Simulation summary

Calculations on Ni$_4$SiGeO$_8$ (F$\bar{4}$3m) (under biaxial strain of -1.5% in the (001) plane) with PBE (remark: doubtful) yield an electron band mass of 0.85 m_0.

With PBE, we obtain for δ′-NbN (P63/mmc) (started as P63/mmc) a density of 8.282 g/cm³, an average distance from each atom to its closest neighbor of 2.214 Å, a lattice parameter a of 2.983 Å, a lattice parameter c of 5.565 Å and a shortest distance between niobium and a neighbouring atom of 2.214 Å. In experiments on it, a = 2.97, c = 5.55 Å (δ'). In experiments on NbN (NaCl type, Fm-3m), the density is 8.4 g/cm³.

Calculations on LaSb$_2$ (Cmce) (in the unit cell of LaBi$_2$) with PBE+D3(BJ) (remark: doubtful) yield a N(E) within ~0.4 eV of E$_F$ of 0.451 states/eV per atom.

Calculations on Zr2RhAuSn2 (R3m) with PBEsol yield a θ$_D$ from elastic constants of 305.7 K.

With HSE06@PBE, we obtain for KCaI3 (P4/mbm) a calculated electronic band gap of 4.52 eV.

Calculations on NiFeP$_2$Br$_2$ (Pm) (at a pressure of 6 GPa) with PBEsol yield a largest Ni–ligand distance in the first coordination shell of 2.428 Å and a relative change in volume ΔV/V$_0$ of -6.327 %.

Calculations on Zr$_3$HfO$_8$ (P$\bar{4}$2m) (under biaxial strain of -3% in the (110) plane) with r²SCAN+D3(BJ) yield an ε$_s$ of 34.7.

Calculations on covellite CuS (uniaxially strained by +2.4% along [0001]) with PBE yield a lattice parameter a of 3.798 Å, a lattice parameter c of 16.89 Å, a density of 4.513 g/cm³, an average distance from each atom to its closest neighbor of 2.212 Å, a minimum first-shell distance around S of 2.125 Å and a largest S–ligand distance in the first coordination shell of 2.410 Å. As measured, unstrained CuS (covellite, P63/mmc) has a = 3.794, c = 16.341 Å (single crystal, single-crystal XRD) and a density of 4.67 g/cm³.

With PBEsol, we obtain for KCeIrO4 (I4mm) a density of 7.753 g/cm³, an average distance from each atom to its closest neighbor of 2.086 Å, a lattice parameter a of 3.926 Å, a lattice parameter c of 12.10 Å and a first-shell ⟨d⟩ at the Ce site of 2.098 Å.

With r²SCAN, we obtain for a sheet of Bi$_2$Sb$_4$Se$_3$Te$_6$ (under an in-plane biaxial strain of +1%) a valence band maximum below the vacuum level of 5.35 eV.

With r²SCAN, we obtain for In3Al3P2Sb4 (P3m1) a formation energy of -0.30 eV atom⁻¹.

With PBE, we obtain for MgPtAgGa (F-43m) (at 4 GPa) a N(E) within ~0.2 eV of E$_F$ of 0.315 states/eV per atom and a Fermi-surface average of v$_F$ of 10.31 10⁵ m/s.

Calculations on Pd with r²SCAN yield an incompressibility of 184 GPa. In the lab, it shows a bulk modulus of 182 GPa (293 K).

Calculations on Co$_3$RuSi$_4$ (R3) with LDA yield a calculated electronic band gap of 0.00 eV.

Calculations on a sheet of WNbS3Se (-0.75% uniaxial strain in its plane, at right angles to a shortest lattice vector) with GFN1-xTB (tight binding) yield a N(E) within ~0.2 eV of E$_F$ of 0.738 states/eV per atom, a strain energy of 0.334 meV atom⁻¹ and a uniaxial stress as force per unit width (positive for tension) of -0.543 N/m.

With PBE+D3(BJ), we obtain for SnMo$_3$S$_8$ (P$\bar{6}$m2) a formation energy of -0.74 eV atom⁻¹.

With PBE, we obtain for Al$_3$CrO$_6$ (R3) (remark: doubtful) a hole conductivity effective mass (directional harmonic mean) of 5.745 m_0.

Calculations on PbSn$_3$Ge$_4$Si$_4$ (Cm) (uniaxially strained by -0.5% along [010]) with vdW-DF-C09 yield a calculated electronic band gap of 0.00 eV.

With PET-OMat-S (machine-learned potential), we obtain for TiSiC$_2$ (P3m1) a lowest zone-center optical phonon frequency (negative if imaginary) of 192.0 1/cm.

With PBE, we obtain for CrZrHf$_2$C$_4$ (C2/m) an atomic volume of 11.8 A^3/atom.

With GLLB-SC, we obtain for TiHf$_3$S$_8$ (P2/m) a calculated minimum direct energy gap of 1.157 eV.

Calculations on Ni$_2$Cs$_2$Cl$_3$I$_3$ (Cm) (ferromagnetic (001) planes stacked antiferromagnetically) with PBE yield an atomic volume of 34.8 A^3/atom.

Calculations on a sheet of BiSbTe3 with PET-OMat-S (machine-learned potential) yield a formation energy of -0.18 eV atom⁻¹.

Calculations on Fe6CoPt (P4/mmm) (-0.5% biaxial strain in the (001) plane) with PBEsol yield a net magnetization of 2.25 μB/atom.